Calculated properties

Compound & Symmetry & Functional & Energy of mixing from BaSrGa6Al2 and BaSrGa6In2 in the P4mm structure [meV/atom] \\
\hline
ordered Ba$_{0.5}$Sr$_{0.5}$Ga$_{3}$Al$_{0.5}$In$_{0.5}$ & Imm2 & r²SCAN & -0.074 \\